DFT results

We ran transition-state theory on optB88-vdW//r²SCAN+rVV10 on bis(ethylcyclopentadienyl)ruthenium adsorbed on a full inhibitor layer of acetone (bound by acetone → C3H5O* + ½ H2; 3.4 per nm²), less one molecule per cell, on clean TiN(100) surface (surface cell area 1.78 nm², p = 10 Pa) (remark: not checked against measurements; with estimated vibrations) and found that its common logarithm of the fraction of sites occupied by the intact molecule at equilibrium at 250 °C, disregarding reactions is -2.5.